DFT results

formula	symmetry	functional	result
LiMg2NTe	P4/mmm	GGA-PBEsol	directionally averaged hole effective mass (harmonic mean) 0.345 m_e; Voigt–Reuss–Hill shear modulus 56.02 GPa; polycrystalline Young's modulus (Hill) 133.3 GPa; C11 149.7 GPa; C12 47.92 GPa
ZrCu2Sn	Fm-3m, cubic	GGA-PBEsol	V/N 16.2 Å3/atom
ScHfTi2C4	P2/m, monoclinic	r²SCAN	formation energy per atom -0.89 eV per atom
CaAgAsO4	Cmcm, orthorhombic	PET-OMat-S (machine-learned potential)	mean κ_lat (T = 300 K) 2.267 W/(m K); average κ_L at room temperature (isotopically pure) 2.272 W/(m K)